{"compound": "Ta2O5(100)/WN(0001) stack", "method": "r²SCAN+rVV10", "remark": "this method missed its lab check", "zero-frequency relative permittivity of the film in the normal direction": 28.2}
{"compound": "YCuS2(101)/Na2S5(001) heterointerface", "method": "r²SCAN+rVV10 with HSE06 band edges", "VBM of YCuS2 relative to Na2S5 [eV]": 0.27, "CBM of YCuS2 relative to Na2S5 [eV]": 0.14}
{"compound": "NdOBr(001)/rhombohedral CuAlO2(01-12) heterointerface", "method": "r²SCAN+rVV10 with HSE06 band edges", "remark": "4f levels left out", "VBM of NdOBr relative to CuAlO2 [eV]": -2.33, "CBM of NdOBr relative to CuAlO2 [eV]": -0.34}
{"compound": "Y3Si5 on GaP(001)", "method": "DFT (r2SCAN)", "interfacial energy [J/m^2]": 0.26}
{"compound": "cubic CdS(110)/AlAs(110) heterointerface", "method": "r²SCAN+rVV10 with HSE06 band edges", "VBM of CdS relative to AlAs [eV]": -1.03}
{"compound": "Ta2C(0001)/MgB7(001) stack", "method": "r²SCAN+rVV10", "shortest interatomic distance across the interface [angstrom]": 2.25, "interface dipole [eV]": 1.09}
{"compound": "Pd(111)/CaAgP(10-10) stack", "method": "r²SCAN+rVV10", "remark": "this method failed a lab check: work of separation", "work of separation [J/m^2]": 2.90}
{"compound": "Ag(001)/CdF2(111) stack", "method": "r²SCAN+rVV10 with HSE06 band edges", "Schottky barrier Φ_n [eV]": 0.41}
{"compound": "Fe(110)/polar orthorhombic hafnia-type ZrO2(100) stack", "method": "r²SCAN+rVV10 with HSE06 band edges", "Schottky barrier Φ_n [eV]": 1.39}
{"compound": "V2C on Si(001)", "method": "r²SCAN with HSE06 band edges", "remark": "this method failed its lab check", "Schottky barrier Φ_n [eV]": 0.38, "Schottky barrier Φ_p [eV]": 0.74}
{"compound": "Ca3PN(110)/Ca3GeO(001) stack", "method": "r²SCAN+rVV10", "work of separation [J/m^2]": 1.98, "shortest interatomic distance across the interface [angstrom]": 2.33, "interface dipole [eV]": -0.75}
{"compound": "Nb2AlC(10-10)/NbO2(100) stack", "method": "r²SCAN+rVV10 with HSE06 band edges", "remark": "this method failed a lab check: a barrier's change between two metals on one substrate", "Schottky barrier Φ_n [eV]": 0.40, "Schottky barrier Φ_p [eV]": 1.12}
{"compound": "amorphous Al2O3 with a Ru3Re overlayer", "method": "r²SCAN with HSE06 band edges", "remark": "a learned potential made the glass; doubtful", "Schottky barrier Φ_p [eV]": 3.943}
{"compound": "RuAl(110)/CaO(110) stack", "method": "r²SCAN+rVV10 with HSE06 band edges", "Schottky barrier Φ_n [eV]": 1.86}
{"compound": "MgF2(101)/CaAl4O7(100) stack", "method": "r²SCAN+rVV10", "work of separation [J/m^2]": 0.94, "shortest interatomic distance across the interface [angstrom]": 1.85, "interface dipole [eV]": 1.44}
{"compound": "SiC(110) (F-43m)/NaHF2(11-20) stack", "method": "r²SCAN+rVV10", "work of separation [J/m^2]": 2.61, "shortest interatomic distance across the interface [angstrom]": 1.09, "interface dipole [eV]": 2.52}
{"compound": "amorphous HfSiO4 with a Ba3Ni overlayer", "method": "DFT (r2SCAN)", "remark": "a learned potential made the glass; this method failed a lab check: effective work function on HfO₂", "effective work function of the metal on the dielectric [eV]": 3.600}
{"compound": "ZrGeTe4(010)/LaCrO3(100) stack", "method": "r²SCAN+rVV10", "work of separation [J/m^2]": 0.49, "shortest interatomic distance across the interface [angstrom]": 2.67, "interface dipole [eV]": -0.12}
{"compound": "Fm-3m Pd(110) on Cmc21 HfGeTe4(010)", "method": "r²SCAN+rVV10", "shortest interatomic distance across the interface [angstrom]": 2.56, "interface dipole [eV]": 0.48}
{"compound": "C2/m Gd3BiO3(001) on I-42d SiO2(110)", "method": "r²SCAN+rVV10", "shortest interatomic distance across the interface [angstrom]": 1.63}
{"compound": "Fm-3m Ir(110) on Pnma YCuS2(001)", "method": "r²SCAN+rVV10", "shortest interatomic distance across the interface [angstrom]": 2.21, "interface dipole [eV]": 0.11}
{"compound": "Pd2Ge on CdTe(110)", "method": "r²SCAN with HSE06 band edges", "remark": "this method failed a lab check: a barrier's change between two contacts on one III–V crystal; this method failed a lab check: a barrier's change between two nitrides or other such compounds on Si or Ge", "Schottky barrier Φ_n [eV]": 0.31, "Schottky barrier Φ_p [eV]": 0.94}
{"compound": "Al0.6875Ga0.3125As0.375Sb0.625/In0.125Ga0.875As0.4375Sb0.5625 interface, pseudomorphic on InP(001)", "method": "HSE06 + spin-orbit coupling", "CBM of In0.125Ga0.875As0.4375Sb0.5625 relative to Al0.6875Ga0.3125As0.375Sb0.625 [eV]": -0.556, "VBM of Al0.6875Ga0.3125As0.375Sb0.625 relative to In0.125Ga0.875As0.4375Sb0.5625 [eV]": -0.268, "calculated E_g(Al0.6875Ga0.3125As0.375Sb0.625) [eV]": 1.392, "calculated E_g(In0.125Ga0.875As0.4375Sb0.5625) [eV]": 0.568}
{"compound": "TaB2/InGaP2(001) Schottky junction", "method": "r²SCAN with HSE06 band edges", "remark": "this method failed a lab check: a barrier's change between two contacts on one III–V crystal; this method failed a lab check: a barrier's change between two nitrides or other such compounds on Si or Ge", "Schottky barrier Φ_n [eV]": 0.63, "Schottky barrier Φ_p [eV]": 1.10}
{"compound": "Sr(001) on MgF2(110) (rutile structure)", "method": "r²SCAN+rVV10", "remark": "this method failed its lab check", "work of separation [J/m^2]": 0.64, "work of adhesion (limited to the metal's work of cohesion) [J/m^2]": 0.64, "Young contact angle θ_Y [°]": 58}
{"compound": "GaSb/In0.1875Al0.5Ga0.3125As0.625Sb0.375 interface, pseudomorphic on GaSb(001)", "method": "HSE06 + spin-orbit coupling", "CBM of In0.1875Al0.5Ga0.3125As0.625Sb0.375 relative to GaSb [eV]": -0.105, "VBM of GaSb relative to In0.1875Al0.5Ga0.3125As0.625Sb0.375 [eV]": 0.406, "calculated E_g(GaSb) [eV]": 0.589, "calculated E_g(In0.1875Al0.5Ga0.3125As0.625Sb0.375) [eV]": 0.891}
{"compound": "bilayer CoNiTe4", "method": "r²SCAN+rVV10", "perpendicular interlayer spring constant per unit area (k_⊥) [GPa/nm]": 92.9, "interlayer shear stiffness [GPa/nm]": 16.8, "vdW gap between facing atomic planes [angstrom]": 2.849}
{"compound": "ZrN(100)/NdPO4(010) stack", "method": "r²SCAN+rVV10", "remark": "this method failed a lab check: work of separation", "work of separation [J/m^2]": 0.82}
{"compound": "Pnma SnSe(100) on I-42d CuBSe2(110)", "method": "r²SCAN+rVV10", "work of separation [J/m^2]": 0.29, "shortest interatomic distance across the interface [angstrom]": 3.13, "interface dipole [eV]": 0.03}
{"compound": "InAlP (In content 31.25%)/In0.3125Al0.6875P0.875Sb0.125 interface, pseudomorphic on In0.3125Al0.6875P(001)", "method": "HSE06 + spin-orbit coupling", "CBM of In0.3125Al0.6875P0.875Sb0.125 relative to In0.3125Al0.6875P [eV]": -0.002, "VBM of In0.3125Al0.6875P relative to In0.3125Al0.6875P0.875Sb0.125 [eV]": -0.504, "calculated E_g(In0.3125Al0.6875P) [eV]": 2.186, "calculated E_g(In0.3125Al0.6875P0.875Sb0.125) [eV]": 1.680}
{"compound": "Re(0001)/MgO(110) stack", "method": "r²SCAN+rVV10", "remark": "this method failed a lab check: a work of adhesion's change between two substrates", "work of separation [J/m^2]": 2.24, "work of adhesion (limited to the metal's work of cohesion) [J/m^2]": 2.24, "Young contact angle θ_Y [°]": 108}
{"compound": "Zn(0001)/CaCO3(10−14) stack", "method": "r²SCAN+rVV10 with HSE06 band edges", "Schottky barrier Φ_n [eV]": 3.44}